DFT results

According to PBE, tetragonal InN4Sc2Y [I-4m2] has a unit-cell edge length a of 4.679 Å, a unit cell dimension c of 9.338 Å, a crystallographic density D_x of 5.681 g/cm^3, a ⟨d_NN⟩ of 2.264 Å, a shortest Sc–neighbor distance in the first coordination shell of 2.221 Å and a d_max from Sc to its first coordination shell of 2.342 Å.
At the HSE06@PBE level, cubic cesium thallium trichloride (CsTlCl3) [Fm-3m] (uniaxially strained by +2% along [111], zero transverse strain) shows a theoretical energy band gap of 1.73 eV. As measured, unstrained CsTlCl3 (perovskite) has an optical gap of 2.5 eV (approximate).
At the PBE+D3(BJ) level, trigonal Hf2S3Se [P3m1] shows a cell volume per atom of 22.1 Å³ per atom.
At the PBE level, tetragonal FeMnNi3Pd3 [P-4m2] shows an electronic DOS in a window of about ±0.2 eV centered on the Fermi energy of 0.686 states/eV per atom, a DOS spin polarization near E_F of -55.00 % and a largest single-site spin moment (m_max) of 3.601 μ_B.
At the PBEsol level, trigonal C4Ge4NbSi7 [P3m1] shows an electronic DOS in a window of about ±0.4 eV centered on the Fermi energy of 0.320 states/eV per atom.
At the LDA level, rhombohedral phosphorus triiodide (PI3) [R-3] (-1% [1-100] uniaxial strain) (remark: doubtful: this method may have relaxed the cell to another structure than the given one) shows a cell volume per atom of 32.8 Å³ per atom.
According to r2SCAN, tetragonal CaLi2O7Ta2 [I4/mmm] has a formation energy per atom of -3.05 eV/atom.
According to PBE+D3(BJ), hexagonal MoReS2Se2 [P-6m2] has a unit-cell edge length a of 3.255 Å, a unit cell dimension c of 12.14 Å, a crystallographic density D_x of 7.517 g/cm^3 and a ⟨d_NN⟩ of 2.456 Å.